Relaxed structures from a DFT study of the reaction SiH2(g) + Cl* → SiH2Cl* (insertion in a surface bond) at a surface Ge atom on Cl-covered Ge(001)-2×1

They can include metastable forms and reference structures, such as a clean host or a free molecule. Learned potentials proposed many of the starting structures, and made any amorphous part.

A slab (Cl16Ge112H34Si), relaxed in r2SCAN+rVV10 with the first 64 atoms held:
163
Lattice="16.001 0 0 0 16.001 0 0 0 27.5" pbc="T T F"
H 2 0.829 6
H 6 0.829 6
H 10.001 0.829 6
H 14.001 0.829 6
H 2 3.171 6
H 6 3.171 6
H 10.001 3.171 6
H 14.001 3.171 6
H 2 4.829 6
H 6 4.829 6
H 10.001 4.829 6
H 14.001 4.829 6
H 2 7.171 6
H 6 7.171 6
H 10.001 7.171 6
H 14.001 7.171 6
H 2 8.83 6
H 6 8.83 6
H 10.001 8.83 6
H 14.001 8.83 6
H 2 11.172 6
H 6 11.172 6
H 10.001 11.172 6
H 14.001 11.172 6
H 2 12.83 6
H 6 12.83 6
H 10.001 12.83 6
H 14.001 12.83 6
H 2 15.172 6
H 6 15.172 6
H 10.001 15.172 6
H 14.001 15.172 6
Ge 2 2 7
Ge 6 2 7
Ge 10.001 2 7
Ge 14.001 2 7
Ge 2 6 7
Ge 6 6 7
Ge 10.001 6 7
Ge 14.001 6 7
Ge 2 10.001 7
Ge 6 10.001 7
Ge 10.001 10.001 7
Ge 14.001 10.001 7
Ge 2 14.001 7
Ge 6 14.001 7
Ge 10.001 14.001 7
Ge 14.001 14.001 7
Ge 0 2 8.414
Ge 4 2 8.414
Ge 8.001 2 8.414
Ge 12.001 2 8.414
Ge 0 6 8.414
Ge 4 6 8.414
Ge 8.001 6 8.414
Ge 12.001 6 8.414
Ge 0 10.001 8.414
Ge 4 10.001 8.414
Ge 8.001 10.001 8.414
Ge 12.001 10.001 8.414
Ge 0 14.001 8.414
Ge 4 14.001 8.414
Ge 8.001 14.001 8.414
Ge 12.001 14.001 8.414
Ge 7.973 0 9.818
Ge 15.975 0.001 9.822
Ge 4.04 4.01 9.84
Ge 7.995 4.001 9.833
Ge 12.014 4.003 9.825
Ge 15.965 4 9.823
Ge 4.04 7.99 9.84
Ge 7.994 8 9.833
Ge 12.014 7.997 9.825
Ge 15.965 8.001 9.824
Ge 4.02 12.002 9.816
Ge 7.973 12.001 9.818
Ge 12.038 12.004 9.807
Ge 15.975 12 9.822
Ge 4.02 15.999 9.816
Ge 12.038 15.997 9.807
Ge 10.014 12.006 11.133
Ge 10.014 15.994 11.132
Ge 1.999 0.002 11.162
Ge 1.992 4.001 11.156
Ge 10.009 4.073 11.191
Ge 10.008 7.927 11.192
Ge 1.993 8 11.155
Ge 1.999 11.999 11.162
Ge 14 0.001 11.302
Ge 6.026 4.024 11.34
Ge 13.986 4.013 11.308
Ge 6.026 7.978 11.34
Ge 13.985 7.988 11.308
Ge 5.99 12.005 11.294
Ge 14 11.999 11.303
Ge 5.989 15.997 11.294
Ge 1.995 2.004 12.537
Ge 10.033 2.006 12.47
Ge 1.926 6.001 12.528
Ge 1.995 9.997 12.538
Ge 10.032 9.994 12.471
Ge 2.001 14.001 12.536
Ge 10.01 14.001 12.513
Ge 5.974 1.993 12.743
Ge 9.696 5.999 12.679
Ge 5.975 10.008 12.744
Ge 13.994 2.004 12.753
Ge 13.927 6.001 12.789
Ge 13.994 9.996 12.754
Ge 5.99 14.001 12.754
Ge 14.005 14.001 12.755
Ge 5.966 6.001 12.869
Ge 8.102 1.926 13.963
Ge 11.772 6.001 14.02
Ge 8.103 10.076 13.965
Ge 8.091 14.002 14.042
Ge 0.075 1.994 14.069
Ge 3.902 2.006 14.09
Ge 11.905 1.998 14.065
Ge 0.027 6.001 14.082
Ge 3.822 6.001 14.061
Ge 0.075 10.005 14.07
Ge 3.902 9.995 14.09
Ge 11.905 10.002 14.066
Ge 0.087 14.001 14.075
Ge 3.909 14.001 14.083
Ge 11.916 14.001 14.062
Ge 7.613 6.003 14.753
Ge 8.736 3.884 15.223
Ge 8.735 8.12 15.231
Ge 0.731 0 15.331
Ge 3.252 0.001 15.336
Ge 0.693 3.997 15.329
Ge 3.209 4.006 15.33
Ge 11.254 3.995 15.336
Ge 0.694 8.003 15.331
Ge 3.21 7.995 15.331
Ge 11.253 8.006 15.338
Ge 0.73 12 15.331
Ge 3.252 12 15.336
Ge 8.753 12.019 15.293
Ge 11.267 12.005 15.317
Ge 8.754 15.985 15.293
Ge 11.267 15.998 15.316
Cl 7.62 3.571 17.216
Si 7.318 5.989 17.242
Cl 7.63 8.432 17.22
Cl 11.983 0.001 17.346
Cl 15.944 3.984 17.346
Cl 15.948 8.014 17.35
Cl 7.982 12.011 17.306
Cl 11.982 12.002 17.346
Cl 7.981 15.994 17.305
Cl 3.985 0.009 17.361
Cl 3.935 4.039 17.366
Cl 11.902 3.99 17.39
Cl 3.936 7.963 17.367
Cl 11.907 8.01 17.39
Cl 3.986 11.994 17.36
Cl 15.989 12.002 17.35
Cl 15.991 15.998 17.351
H 8.738 5.998 17.672
H 6.356 5.996 18.367

A slab (Cl16Ge112H34Si), relaxed in r2SCAN+rVV10 with the first 64 atoms held:
163
Lattice="16.001 0 0 0 16.001 0 0 0 27.5" pbc="T T F"
H 2 0.829 6
H 6 0.829 6
H 10.001 0.829 6
H 14.001 0.829 6
H 2 3.171 6
H 6 3.171 6
H 10.001 3.171 6
H 14.001 3.171 6
H 2 4.829 6
H 6 4.829 6
H 10.001 4.829 6
H 14.001 4.829 6
H 2 7.171 6
H 6 7.171 6
H 10.001 7.171 6
H 14.001 7.171 6
H 2 8.83 6
H 6 8.83 6
H 10.001 8.83 6
H 14.001 8.83 6
H 2 11.172 6
H 6 11.172 6
H 10.001 11.172 6
H 14.001 11.172 6
H 2 12.83 6
H 6 12.83 6
H 10.001 12.83 6
H 14.001 12.83 6
H 2 15.172 6
H 6 15.172 6
H 10.001 15.172 6
H 14.001 15.172 6
Ge 2 2 7
Ge 6 2 7
Ge 10.001 2 7
Ge 14.001 2 7
Ge 2 6 7
Ge 6 6 7
Ge 10.001 6 7
Ge 14.001 6 7
Ge 2 10.001 7
Ge 6 10.001 7
Ge 10.001 10.001 7
Ge 14.001 10.001 7
Ge 2 14.001 7
Ge 6 14.001 7
Ge 10.001 14.001 7
Ge 14.001 14.001 7
Ge 0 2 8.414
Ge 4 2 8.414
Ge 8.001 2 8.414
Ge 12.001 2 8.414
Ge 0 6 8.414
Ge 4 6 8.414
Ge 8.001 6 8.414
Ge 12.001 6 8.414
Ge 0 10.001 8.414
Ge 4 10.001 8.414
Ge 8.001 10.001 8.414
Ge 12.001 10.001 8.414
Ge 0 14.001 8.414
Ge 4 14.001 8.414
Ge 8.001 14.001 8.414
Ge 12.001 14.001 8.414
Ge 4.026 0 9.82
Ge 7.974 0 9.82
Ge 12.035 0 9.817
Ge 15.977 0.001 9.822
Ge 4.03 4.001 9.823
Ge 7.974 4 9.822
Ge 12.031 3.999 9.819
Ge 15.974 4.001 9.824
Ge 4.029 8.002 9.824
Ge 7.972 8.001 9.824
Ge 12.022 8.003 9.825
Ge 15.972 8 9.822
Ge 4.03 11.998 9.826
Ge 7.972 12 9.825
Ge 12.021 11.998 9.827
Ge 15.97 12 9.823
Ge 10.008 0.001 11.145
Ge 2.002 0.001 11.161
Ge 2.003 4.002 11.161
Ge 10.005 3.999 11.152
Ge 1.998 8.002 11.158
Ge 9.995 8.007 11.166
Ge 1.998 12.003 11.157
Ge 9.993 11.992 11.171
Ge 5.998 -0.001 11.302
Ge 14.005 0 11.307
Ge 6.003 4.006 11.311
Ge 13.999 4.001 11.31
Ge 6.001 8.003 11.314
Ge 13.998 8.001 11.307
Ge 6.005 11.992 11.318
Ge 13.995 11.999 11.311
Ge 2.004 2.002 12.536
Ge 10.01 1.996 12.52
Ge 2.002 6.003 12.537
Ge 10.006 5.997 12.523
Ge 1.991 10.003 12.532
Ge 2.002 14.001 12.536
Ge 10.009 14.009 12.522
Ge 9.974 9.996 12.564
Ge 5.999 1.999 12.756
Ge 14.004 1.999 12.763
Ge 6.013 6.005 12.771
Ge 13.994 6.003 12.765
Ge 6.011 9.993 12.789
Ge 13.987 9.997 12.769
Ge 5.999 14.002 12.758
Ge 14.003 14.002 12.764
Ge 0.092 2 14.078
Ge 3.916 1.999 14.08
Ge 8.095 1.993 14.051
Ge 11.914 1.997 14.073
Ge 0.085 5.997 14.074
Ge 3.916 6.004 14.081
Ge 8.113 6.041 14.07
Ge 11.903 6.011 14.078
Ge 0.08 10.005 14.077
Ge 3.903 10 14.071
Ge 11.896 9.989 14.086
Ge 0.091 14 14.079
Ge 3.914 14 14.078
Ge 8.096 14.008 14.053
Ge 11.914 14.004 14.073
Ge 8.085 9.961 14.151
Ge 0.741 0 15.333
Ge 3.262 -0.001 15.334
Ge 8.738 0.002 15.323
Ge 11.259 0 15.331
Ge 0.741 4 15.334
Ge 3.265 4.003 15.332
Ge 8.741 4.001 15.281
Ge 11.258 4.001 15.314
Ge 0.722 8 15.325
Ge 3.238 8.007 15.325
Ge 11.206 7.997 15.344
Ge 0.741 12.001 15.337
Ge 3.264 11.998 15.332
Ge 8.744 12.023 15.324
Ge 11.264 12.003 15.322
Ge 8.694 7.974 15.47
Cl 7.981 0.046 17.335
Cl 8.026 3.945 17.322
Cl 11.961 4.004 17.349
Cl 15.996 7.999 17.349
Cl 4.026 11.992 17.345
Cl 11.994 12.009 17.347
Cl 0.002 0.001 17.353
Cl 3.995 0.001 17.356
Cl 11.994 0.005 17.352
Cl 0.002 4 17.355
Cl 4.015 4.02 17.351
H 6.623 6.684 17.437
Cl 3.927 8.047 17.368
Cl 12.007 7.996 17.352
Cl 0.006 12.001 17.358
Cl 8.07 12.253 17.354
Si 7.828 7.508 17.662
H 8.885 6.792 18.405
Cl 7.299 9.191 18.68
